Q: What does r2SCAN+rVV10 give for C10H6CoN6NaO8 (P-1)?
A: The ratio of bulk to shear moduli (K/G) is 2.12, the vl is 4.42 km s⁻¹, the shear sound velocity is 2.38 km s⁻¹, the average sound velocity is 2.66 km s⁻¹, the Debye temperature is 363 K and the minimum phonon thermal conductivity is 1.1 W/(m K).

Q: What does r2SCAN give for Nb12ZnGa3 (Pmmm)?
A: The hyperbolic window width is 0.00 eV and the average interband ε₂ between 800 and 2500 nm is 48.

Task: estimate the r2SCAN+rVV10 result for KAgScBr6 (C2).
Answer: E above hull 52 meV/atom, E_coh 3.29 eV per atom and density 3.85 g cm⁻³

Task: estimate the r2SCAN+rVV10 result for Fr1 Rb1 Te5 (Cm).
Answer: principal component of the electric field gradient at the francium site -10.8 ×10²¹ V/m², Fr-site field-gradient asymmetry parameter 0.20, principal component of the electric field gradient at the rubidium site -1.75 ×10²¹ V/m², Rb-site field-gradient asymmetry parameter 0.09, magnitude of CQ(Rb) 5.65 MHz and highest ν_NQR(Rb) 2.83 MHz

Q: What does r2SCAN give for Ag3 Au5 (P-1)?
A: The mean Bader atomic volume of silver is 15.7 Å^3 and the mean Bader atomic volume of gold is 18.5 Å^3.

Q: What does r2SCAN give for CrPaSe4 (C2/c)?
A: The calculated band gap is 0.44 eV.

Q: What does r2SCAN+rVV10 give for Ag2 Hf1 I8 (C2/m)?
A: The nearest-neighbour Ag–I distance is 2.75 angstrom, the shortest I–I distance is 2.75 angstrom and the nearest-neighbour Hf–I distance is 2.85 angstrom.

Task: estimate the r2SCAN result for Co1 Mg1 Sc1 (I4mm).
Answer: interband contribution to ε2 at 0.5 eV 27, interband contribution to ε2 at 0.75 eV 37, interband contribution to ε2 at 1 eV 29, interband contribution to ε2 at 1.25 eV 25, interband contribution to ε2 at 1.5 eV 19 and interband contribution to ε2 at 2 eV 19

Task: estimate the r2SCAN+rVV10 shifted to the HSE06 gap result for C18H18N8NiO2 (P-1).
Answer: principal refractive index at 589 nm (axis inclined 29° to c) 1.70, n (λ = 589 nm, E at 20° to b) 1.73 and n(589 nm) at 44° from the a axis 1.83

Q: What does r2SCAN give for Bi6 Nb3 O18 Sc1 (P1)?
A: The hole effective mass at 4° from the a axis is 2.6 mₑ and the hole effective mass at 4° from the normal to the ac plane is 6.5 mₑ.

Task: estimate the r2SCAN+rVV10 result for C10H12N2O7 (P1).
Answer: ratio of bulk to shear moduli (K/G) 2.19, vl 4.49 km s⁻¹, shear sound velocity 2.39 km s⁻¹, average sound velocity 2.67 km s⁻¹, Debye temperature 386 K and minimum phonon thermal conductivity 1.2 W/(m K)

Q: What does r2SCAN give for Fe5 Ni2 (I4/mmm)?
A: The atomic volume is 11.5 Å3/atom.